HSE06 gives Nb-for-Mo substitution in a suspended 2H Janus MoSSe monolayer (remark: such sites, shapes and spins missed their lab check) a distance from the Nb atom to its nearest neighbour, S (charge +1) of 2.42 Å, a Bader charge of the Nb atom (charge +1) of 1.66 e, a net spin moment (charge 0) of 1 μB, a distance from the Nb atom to its nearest neighbour, S (charge 0) of 2.41 Å, a Bader charge of the Nb atom (charge 0) of 1.64 e and a net spin moment (charge -1) of 0.0 μB.